DFT results

[HSE] hexagonal tungsten disilicide in P6222, #180, biaxially strained by +2% in the (11-20) plane: calculated E_gap = 0.47 eV [measured: WSi2 (hexagonal, P6222): band gap 0.4 eV (film, resistivity vs temperature)]
[MS2] ZnPd3 in R-3m, #166: calculated E_gap = 0.00 eV
[GGA-PBEsol] SnTiZn2O6 in R3, #146: calculated E_gap = 2.51 eV
[AM05] Ti2SiGe in C2/m, #12, +1.8% [001]/[010] shear strain: calculated E_gap = 0.00 eV
[HSE06@PBE] Zr3Sn3N8 in R-3m: calculated E_gap = 3.03 eV
[HSE] TiGe3O8 in Immm, #71: calculated E_gap = 3.37 eV
[GGA-PBEsol] SnCoCuAg in F-43m, #216: calculated E_gap = 0.00 eV
[r²SCAN] PdPt2Co2Fe5 in P4/mmm, #123: calculated E_gap = 0.00 eV
[GGA-PBEsol] HfSc2BaO6 in R32, #155: calculated E_gap = 2.81 eV
[GGA-PBEsol] LiF (lithium fluoride): calculated E_gap = 8.91 eV [measured: band gap 13.7 eV (single crystal, direct)]
[HSE] cubic perovskite barium germanate in Pm-3m, #221, pressure: 4 GPa: calculated E_gap = 0.65 eV
[HSE06@PBE] ZnMg3Si2O8 in R-3m, #166, biaxially strained by +0.8% in the (0001) plane: calculated E_gap = 5.30 eV